Computed values

HSE06 run on Ag₃BiMg₂O₆ (#12) (remark: without LO-TO splitting) finished: highest optical phonon frequency at Γ = 633 1/cm
PBEsol run on AlNb₂Ru₃ (#123) (remark: without LO-TO splitting) finished: highest optical phonon frequency at Γ = 349 1/cm
PBEsol run on HgPb₃S₂Se₂ (#160) (remark: without LO-TO splitting) finished: highest optical phonon frequency at Γ = 220 1/cm
r2SCAN run on KTlI2 (R3m), +1.5% uniaxial strain along [11-20] (remark: without LO-TO splitting) finished: highest optical phonon frequency at Γ = 109 1/cm
PBEsol run on bromellite (BeO), -2.25% uniaxial deformation along [0001] (remark: without LO-TO splitting) finished: highest optical phonon frequency at Γ = 880 1/cm; vs measured: unstrained BeO (bromellite, P63mc): highest zone-centre phonon = 1097 cm⁻¹ (Raman)
r2SCAN run on ordered Cd₀.₅Zn₀.₅Se₀.₅Te₀.₅ (#156) (remark: without LO-TO splitting) finished: highest optical phonon frequency at Γ = 221 1/cm
SevenNet-0 (machine-learned potential) run on AlScZn₄ (#216) (remark: without LO-TO splitting) finished: highest optical phonon frequency at Γ = 301 1/cm
r2SCAN+D3(BJ) run on 1T-HfSe2 (P-3m1), -2.4% uniaxial strain along [11-20] (remark: without LO-TO splitting) finished: highest optical phonon frequency at Γ = 228 1/cm
PBEsol run on ZrCu2In (Fm-3m) (remark: without LO-TO splitting) finished: highest optical phonon frequency at Γ = 193 1/cm
vdW-DF-C09 run on Al2BiSbO8 (Immm) (remark: without LO-TO splitting) finished: highest optical phonon frequency at Γ = 719 1/cm
rev-vdW-DF2 run on Pt₃SSe₂Te₃ (#156) (remark: without LO-TO splitting) finished: highest optical phonon frequency at Γ = 275 1/cm
BEEF-vdW run on Au₂KP₂ (#139) (remark: without LO-TO splitting) finished: highest optical phonon frequency at Γ = 370 1/cm